DFT results

compound  symmetry  case  theory  remark  result
CoFeSb4  P2/m, monoclinic  -  hybrid DFT (HSE06)  -  net magnetic moment μ 0.25 μ_B/atom
(10-10) Al3Co2PdZr3 surface  P-62m, hexagonal  6.0 Å thick film  DFT (r2SCAN)  -  avg. NN distance rNN 2.515 Å; separation of the film's two opposite outermost atomic planes 4.692 Å; shortest interatomic distance 2.466 Å
Hf2RePt  Cmmm  -  DFT (r2SCAN)  -  average volume per atom 17.7 Å³ per atom
Pd2SbZr  P6_3/mmc, hexagonal  neutral palladium monovacancy, relative to the pure elements, supercell of 32 atoms  PET-OMat-S (machine-learned potential)  -  ΔEf 1.17 eV
CaPdMnGe2  I-4m2  (100) surface, 8.3 Å film  DFT (LDA)  doubtful: it includes the strain energy of another functional's geometry  surface formation energy 1.40 J m⁻²
(101) Ag4Au surface  I4/mmm, tetragonal  8.5 Å thick film  MS-B86bl  -  mean density of states in a window of roughly ±0.2 eV centred on EF 0.304 states/eV per atom
CrPt9Ti2  P4/mmm, tetragonal  molybdenum atom occupying a chromium lattice site, 1 in every 4 substituted  DFT-PBEsol  -  mean density of states in a window of roughly ±0.4 eV centred on EF 0.707 states/eV per atom; spin polarization around the Fermi energy 37.33 %; maximum local spin moment 3.277 μB
Ta2WMoS8  P3m1  -  HSE06+D3(BJ)  -  mean density of states in a window of roughly ±0.4 eV centred on EF 0.277 states/eV per atom
AgCu9  C2/m  (010) surface, 5.4 Å film  DFT-PBEsol  doubtful  mean density of states in a window of roughly ±0.2 eV centred on EF 0.363 states/eV per atom
AgAuIn2Te8  P-1, triclinic  -  optB88-vdW  -  mean density of states in a window of roughly ±0.4 eV centred on EF 0.423 states/eV per atom
LaSnZn  P6_3/mmc, hexagonal  hafnium atom occupying a lanthanum lattice site (site 1 of 2), 1 in every 12 substituted  hybrid DFT (HSE06)  -  substitution energy 2.71 eV
GePdRuSi  Pmn2_1, orthorhombic  -  PBE0-1/3  doubtful  computed widest band gap in the vicinity of the Fermi level 1.318 eV; computed HOMO-LUMO energy gap ΔEHL 1.318 eV
BGa2N3  Imm2, orthorhombic  neutral gallium-on-boron antisite, relative to the pure elements, supercell of 30 atoms  WC  doubtful: it includes the strain energy of another functional's geometry  ΔEf 1.34 eV
SrAuSn2  Cmcm  -  DFT (r2SCAN)  -  average volume per atom 27.7 Å³ per atom
(010) GeLa6Te5 surface  C2/m, monoclinic  20.2 Å thick film  r2SCAN+rVV10  -  mean density of states in a window of roughly ±0.2 eV centred on EF 0.557 states/eV per atom
As9In8Lu  Cm, monoclinic  dopants on nearby sites  DFT (r2SCAN)  -  defect–defect interaction energy (negative if attractive) -0.022 eV
(010) Pb3SeTe2 surface  C2/c, monoclinic  20.2 Å thick film  hybrid DFT (HSE06)  -  computed band gap Eg 0.94 eV
(001) Fe2GeO5 surface  Cmcm, orthorhombic  14.2 Å thick film  hybrid DFT (HSE06)  -  net magnetic moment μ 1.08 μ_B/atom
(001) AuCa4Pt surface  C2/c, monoclinic  5.5 Å thick film  DFT (r2SCAN)  -  vacuum work function 2.78 eV
Pd5Al6  C2/m  (110) surface, 11.0 Å film  optB86b-vdW  -  mean density of states in a window of roughly ±0.2 eV centred on EF 0.459 states/eV per atom
Au4Ga2Mg2Sr3  P-3m1, trigonal  neutral strontium monovacancy (next to 6 Au, 3 Ga and 3 Mg), relative to the pure elements, supercell of 44 atoms  PET-OMat-S (machine-learned potential)  -  ΔEf 1.99 eV
Bi2OS2  P4/nmm, tetragonal  -  r2SCAN+D3(BJ)  -  average volume per atom 21.7 Å³ per atom
ULa2O6  P-3m1  (11-20) surface, 7.8 Å film  BLYP  -  ionisation energy 4.62 eV
As4Ga7Sb3  P1, triclinic  germanium atom occupying an antimony lattice site (site 1 of 3), 1 in every 6 substituted  hybrid DFT (HSE06)  doubtful  substitution energy 0.88 eV
BiSiTe3  R-3, rhombohedral  -  MS1  doubtful: it includes the strain energy of another functional's geometry  formation enthalpy -0.15 eV/atom
Ge9Si5  Cm, monoclinic  neutral silicon monovacancy (site 1 of 5), Si-rich case, periodic cell with 42 atoms  DFT (LDA)  doubtful: it includes the strain energy of another functional's geometry  ΔEf 2.78 eV
LaYAu4  P4/mmm  -  r2SCAN+rVV10  -  computed band gap Eg 0.00 eV
O2RbSc  -  thin (110)-oriented layer, ~10 Å thick, indexed on the ordered crystal's axes, outermost Rb replaced by Cs  SCAN+rVV10  -  ionisation energy 4.22 eV
AuPd2Zr  I4/mmm, tetragonal  -  PET-MAD-S 1.6 (machine-learned potential)  -  formation enthalpy -0.73 eV/atom
MgY2  P4/mmm, tetragonal  lanthanum atom occupying an yttrium lattice site (13-fold site), 1 in every 16 substituted  optPBE-vdW  -  substitution energy -0.01 eV
Ag2SSrTe  Cmcm, orthorhombic  -  DFT-PBEsol  -  average volume per atom 24.9 Å³ per atom
Hf2RhZr  P4/mmm, tetragonal  neutral interstitial zirconium, 32 atoms per supercell  hybrid DFT (HSE06)  -  mean density of states in a window of roughly ±0.4 eV centred on EF 0.725 states/eV per atom